Computed values

At the RPBE//rev-vdW-DF2 level, PF₃ overlayer on Co(0001) (simulation cell of 0.85 nm² in the surface plane) (remark: not checked against measurements; at best metastable in rev-vdW-DF2; a forced packing, past saturation) shows an average E_ads at 7.1 adsorbates/nm², negative for exothermic adsorption of 0.78 eV. At the optB88-vdW//rev-vdW-DF2 level, an adsorbed layer of CH₃ on Si-terminated Mo₅Si₃(110) (simulation cell of 1.01 nm² in the surface plane) (remark: not checked against measurements) shows an average E_ads at 1.0 adsorbates/nm², negative for exothermic adsorption of -2.30 eV, an average E_ads at 3.0 adsorbates/nm², negative for exothermic adsorption of -2.31 eV, an average E_ads at 6.0 adsorbates/nm², negative for exothermic adsorption of -2.30 eV, an average E_ads at 7.0 adsorbates/nm², negative for exothermic adsorption of -2.24 eV, an average E_ads at 9.0 adsorbates/nm², negative for exothermic adsorption of -2.12 eV and an average E_ads at 9.9 adsorbates/nm², negative for exothermic adsorption of -1.97 eV. At the RPBE//rev-vdW-DF2 level, molecularly adsorbed 1,3-cyclohexadiene on Ru (101̄5) (1.69 nm² cell, chd: 1,3-cyclohexadiene) (remark: not checked against measurements) shows an average E_ads at 0.6 adsorbates/nm², negative for exothermic adsorption of -1.61 eV, an average E_ads at 1.2 adsorbates/nm², negative for exothermic adsorption of -1.49 eV, an average E_ads at 1.8 adsorbates/nm², negative for exothermic adsorption of -1.38 eV, an average E_ads at 2.4 adsorbates/nm², negative for exothermic adsorption of -1.18 eV and an average E_ads at 3.0 adsorbates/nm², negative for exothermic adsorption of -0.54 eV. According to r²SCAN+rVV10//rev-vdW-DF2, an adlayer of NH₃ on Al-terminated γ-TiAl(110) (simulation cell of 1.37 nm² in the surface plane) (remark: not checked against measurements; the slab's lower magnetic state isn't used) has an average E_ads at 0.7 adsorbates/nm², negative for exothermic adsorption of -0.99 eV, an average E_ads at 2.9 adsorbates/nm², negative for exothermic adsorption of -0.81 eV, an average E_ads at 4.4 adsorbates/nm², negative for exothermic adsorption of -0.67 eV and an average E_ads at 5.8 adsorbates/nm², negative for exothermic adsorption of -0.55 eV. At the r²SCAN+rVV10//rev-vdW-DF2 level, AlCl overlayer on Pt(111) (simulation cell of 1.29 nm² in the surface plane) (remark: not checked against measurements) shows an average E_ads at 12.4 adsorbates/nm², negative for exothermic adsorption of -3.36 eV. According to optB88-vdW//rev-vdW-DF2, an adlayer of PF3 on Rh(111) (1.01 nm² cell) (remark: a forced packing, past saturation) has an average E_ads at 7.0 adsorbates/nm², negative for exothermic adsorption of -1.10 eV. According to optB88-vdW//rev-vdW-DF2, an adlayer of vtms on Al-terminated θ-CuAl2(001) (1.46 nm² cell, vtms: vinyltrimethylsilane, SiC5H12) (remark: not checked against measurements) has an average E_ads at 0.7 adsorbates/nm², negative for exothermic adsorption of -1.58 eV, an average E_ads at 1.4 adsorbates/nm², negative for exothermic adsorption of -1.66 eV, an average E_ads at 2.1 adsorbates/nm², negative for exothermic adsorption of -1.64 eV and an average E_ads at 2.7 adsorbates/nm², negative for exothermic adsorption of -1.69 eV. At the optB88-vdW//rev-vdW-DF2 level, IrAl(110) slab with Al/Ir termination and a CH₃ adsorbate layer (simulation cell of 1.02 nm² in the surface plane) (remark: not checked against measurements) shows an average E_ads at 1.0 adsorbates/nm², negative for exothermic adsorption of -1.99 eV, an average E_ads at 3.9 adsorbates/nm², negative for exothermic adsorption of -2.03 eV, an average E_ads at 5.9 adsorbates/nm², negative for exothermic adsorption of -2.03 eV, an average E_ads at 6.8 adsorbates/nm², negative for exothermic adsorption of -2.02 eV, an average E_ads at 7.8 adsorbates/nm², negative for exothermic adsorption of -2.00 eV and an average E_ads at 8.8 adsorbates/nm², negative for exothermic adsorption of -1.87 eV. According to RPBE//rev-vdW-DF2, an adlayer of NO on Mo/Si-terminated tetragonal MoSi2(110) (1.25 nm² cell) (remark: not checked against measurements; at best metastable in rev-vdW-DF2; lies above a mixture of thinner and denser layers in rev-vdW-DF2) has an average E_ads at 11.2 adsorbates/nm², negative for exothermic adsorption of -1.13 eV. At the optB88-vdW//rev-vdW-DF2 level, CH₃ adsorbed on Ru/Si-terminated CsCl-type RuSi(110) (simulation cell of 0.97 nm² in the surface plane) (remark: not checked against measurements; the surface itself rearranges; at best metastable in rev-vdW-DF2; a forced packing, past saturation) shows an average E_ads at 13.4 adsorbates/nm², negative for exothermic adsorption of -0.95 eV. According to optB88-vdW//rev-vdW-DF2, Ti₅Si₃(0001) slab with Si/Ti termination and a NH₃ adsorbate layer (simulation cell of 1.44 nm² in the surface plane) (remark: not checked against measurements; a forced packing, past saturation; its magnetic state may differ from rev-vdW-DF2's; the program warned about an electronic state) has an average E_ads at 6.9 adsorbates/nm², negative for exothermic adsorption of -0.79 eV. According to RPBE//rev-vdW-DF2, an adlayer of NO on Sc/Si-terminated ScSi(010) (axes c < a < b) (1.16 nm² cell) (remark: not checked against measurements; at best metastable in rev-vdW-DF2) has an average E_ads at 0.9 adsorbates/nm², negative for exothermic adsorption of -2.65 eV. At the r²SCAN+rVV10//rev-vdW-DF2 level, an adsorbed layer of AlF on Al-terminated Al₃Ta(110) (simulation cell of 1.4 nm² in the surface plane) (remark: not checked against measurements; lies above a mixture of thinner and denser layers in rev-vdW-DF2) shows an average E_ads at 2.2 adsorbates/nm², negative for exothermic adsorption of -2.13 eV and an average E_ads at 4.3 adsorbates/nm², negative for exothermic adsorption of -2.18 eV. According to r²SCAN+rVV10//rev-vdW-DF2, an adlayer of iPr-dad on Co/Si-terminated CoSi2(110) (1.62 nm² cell, iPr-dad: 1,4-diisopropyl-1,4-diazabutadiene) (remark: not checked against measurements) has an average E_ads at 0.6 adsorbates/nm², negative for exothermic adsorption of -3.12 eV, an average E_ads at 1.2 adsorbates/nm², negative for exothermic adsorption of -3.11 eV, an average E_ads at 1.9 adsorbates/nm², negative for exothermic adsorption of -2.72 eV and an average E_ads at 2.5 adsorbates/nm², negative for exothermic adsorption of -2.01 eV. At the optB88-vdW//rev-vdW-DF2 level, CoSi(100) slab with Co/Si termination and a CH₃ adsorbate layer (simulation cell of 1.17 nm² in the surface plane) (remark: not checked against measurements) shows an average E_ads at 0.9 adsorbates/nm², negative for exothermic adsorption of -2.23 eV, an average E_ads at 3.4 adsorbates/nm², negative for exothermic adsorption of -2.22 eV, an average E_ads at 5.1 adsorbates/nm², negative for exothermic adsorption of -2.19 eV, an average E_ads at 6.8 adsorbates/nm², negative for exothermic adsorption of -2.09 eV, an average E_ads at 8.5 adsorbates/nm², negative for exothermic adsorption of -1.98 eV and an average E_ads at 10.2 adsorbates/nm², negative for exothermic adsorption of -1.75 eV. According to RPBE//rev-vdW-DF2, an adsorbed layer of NH₃ on Si-terminated TaSi₂(101̄2) (simulation cell of 1.53 nm² in the surface plane) (remark: not checked against measurements) has an average E_ads at 0.7 adsorbates/nm², negative for exothermic adsorption of -0.45 eV, an average E_ads at 2.6 adsorbates/nm², negative for exothermic adsorption of -0.25 eV, an average E_ads at 3.9 adsorbates/nm², negative for exothermic adsorption of -0.10 eV, an average E_ads at 4.6 adsorbates/nm², negative for exothermic adsorption of -0.04 eV and an average E_ads at 5.2 adsorbates/nm², negative for exothermic adsorption of 0.03 eV. According to r²SCAN+rVV10//rev-vdW-DF2, an adlayer of NO on Si-terminated NiSi2(111) (1.15 nm² cell) (remark: not checked against measurements; the surface itself rearranges) has an average E_ads at 13.0 adsorbates/nm², negative for exothermic adsorption of -1.67 eV. At the optB88-vdW//rev-vdW-DF2 level, NH₃ overlayer on Ir(111) (simulation cell of 1.03 nm² in the surface plane) shows an average E_ads at 1.0 adsorbates/nm², negative for exothermic adsorption of -1.28 eV, an average E_ads at 1.9 adsorbates/nm², negative for exothermic adsorption of -1.17 eV, an average E_ads at 2.9 adsorbates/nm², negative for exothermic adsorption of -1.08 eV, an average E_ads at 3.9 adsorbates/nm², negative for exothermic adsorption of -1.01 eV, an average E_ads at 4.8 adsorbates/nm², negative for exothermic adsorption of -0.85 eV and an average E_ads at 5.8 adsorbates/nm², negative for exothermic adsorption of -0.77 eV. According to RPBE//rev-vdW-DF2, an adlayer of CO on Hf/N-terminated HfN(100) (1.03 nm² cell) (remark: not checked against measurements) has an average E_ads at 11.7 adsorbates/nm², negative for exothermic adsorption of -0.44 eV, an average E_ads at 13.6 adsorbates/nm², negative for exothermic adsorption of -0.23 eV and an average E_ads at 14.6 adsorbates/nm², negative for exothermic adsorption of -0.14 eV. At the r²SCAN+rVV10//rev-vdW-DF2 level, NO overlayer on Mo(111) (simulation cell of 1.2 nm² in the surface plane) (remark: the surface itself rearranges) shows an average E_ads at 15.8 adsorbates/nm², negative for exothermic adsorption of -2.66 eV. According to rev-vdW-DF2, an adlayer of CO on Si-terminated NbSi2(10-12) (1.53 nm² cell) (remark: not checked against measurements) has an average E_ads at 9.8 adsorbates/nm², negative for exothermic adsorption of -0.95 eV and an average E_ads at 11.7 adsorbates/nm², negative for exothermic adsorption of -0.81 eV. According to rev-vdW-DF2, an adlayer of iPr-dad on Ni/Si-terminated NiSi(111) (1.54 nm² cell, iPr-dad: 1,4-diisopropyl-1,4-diazabutadiene) (remark: not checked against measurements) has an average E_ads at 0.6 adsorbates/nm², negative for exothermic adsorption of -3.23 eV, an average E_ads at 1.3 adsorbates/nm², negative for exothermic adsorption of -3.11 eV, an average E_ads at 1.9 adsorbates/nm², negative for exothermic adsorption of -2.62 eV and an average E_ads at 2.6 adsorbates/nm², negative for exothermic adsorption of -1.96 eV. According to RPBE//rev-vdW-DF2, an adsorbed layer of AlF on Al-terminated Al₃Ti(110) (simulation cell of 1.4 nm² in the surface plane) (remark: not checked against measurements) has an average E_ads at 0.7 adsorbates/nm², negative for exothermic adsorption of -1.65 eV, an average E_ads at 2.1 adsorbates/nm², negative for exothermic adsorption of -1.68 eV, an average E_ads at 6.4 adsorbates/nm², negative for exothermic adsorption of -1.63 eV and an average E_ads at 8.6 adsorbates/nm², negative for exothermic adsorption of -1.60 eV. At the optB88-vdW//rev-vdW-DF2 level, an adlayer of AlCl on W(110) (1.14 nm² cell) (remark: not checked against measurements; a forced packing, past saturation) shows an average E_ads at 13.2 adsorbates/nm², negative for exothermic adsorption of -2.16 eV. According to RPBE//rev-vdW-DF2, CO overlayer on Ni(111) (simulation cell of 0.85 nm² in the surface plane) (remark: not checked against measurements; a forced packing, past saturation) has an average E_ads at 15.3 adsorbates/nm², negative for exothermic adsorption of -0.64 eV. According to r²SCAN+rVV10//rev-vdW-DF2, NO/t-WSi₂(112), Si-terminated surface (simulation cell of 1.24 nm² in the surface plane) (remark: not checked against measurements; the surface itself rearranges; at best metastable in rev-vdW-DF2) has an average E_ads at 6.4 adsorbates/nm², negative for exothermic adsorption of -2.69 eV, an average E_ads at 7.2 adsorbates/nm², negative for exothermic adsorption of -2.62 eV and an average E_ads at 9.6 adsorbates/nm², negative for exothermic adsorption of -2.20 eV. According to rev-vdW-DF2, NH₃/RhSi(011) adlayer system with Si termination (MnP-type, b < a < c) (simulation cell of 1.58 nm² in the surface plane) (remark: not checked against measurements; at best metastable in rev-vdW-DF2) has an average E_ads at 5.1 adsorbates/nm², negative for exothermic adsorption of -0.70 eV. At the rev-vdW-DF2 level, adsorbed NO on Si-terminated IrSi(011), with lattice axes ordered b < a < c (simulation cell of 1.57 nm² in the surface plane) (remark: not checked against measurements) shows an average E_ads at 0.6 adsorbates/nm², negative for exothermic adsorption of -1.57 eV, an average E_ads at 2.5 adsorbates/nm², negative for exothermic adsorption of -1.66 eV and an average E_ads at 3.8 adsorbates/nm², negative for exothermic adsorption of -1.69 eV. At the optB88-vdW//rev-vdW-DF2 level, an adlayer of CH3 on Al/Sc-terminated Al3Sc(111) (1.16 nm² cell) (remark: not checked against measurements; at best metastable in rev-vdW-DF2; a forced packing, past saturation) shows an average E_ads at 11.2 adsorbates/nm², negative for exothermic adsorption of -1.56 eV. At the rev-vdW-DF2 level, an adlayer of AlF on Al/Rh-terminated RhAl(110) (1.01 nm² cell) (remark: not checked against measurements; the surface itself rearranges; at best metastable in rev-vdW-DF2) shows an average E_ads at 13.8 adsorbates/nm², negative for exothermic adsorption of -2.12 eV. At the optB88-vdW//rev-vdW-DF2 level, an adlayer of CO on the Si-terminated (111) surface of C54 TiSi₂ (simulation cell of 1.36 nm² in the surface plane) (remark: not checked against measurements) shows an average E_ads at 0.7 adsorbates/nm², negative for exothermic adsorption of -1.28 eV, an average E_ads at 2.2 adsorbates/nm², negative for exothermic adsorption of -1.24 eV, an average E_ads at 4.4 adsorbates/nm², negative for exothermic adsorption of -1.14 eV and an average E_ads at 6.6 adsorbates/nm², negative for exothermic adsorption of -0.94 eV. According to RPBE//rev-vdW-DF2, an adlayer of iPr-dad on Al/Ni-terminated NiAl(110) (1.64 nm² cell, iPr-dad: 1,4-diisopropyl-1,4-diazabutadiene) (remark: not checked against measurements; at best metastable in rev-vdW-DF2; a forced packing, past saturation) has an average E_ads at 3.0 adsorbates/nm², negative for exothermic adsorption of 2.65 eV.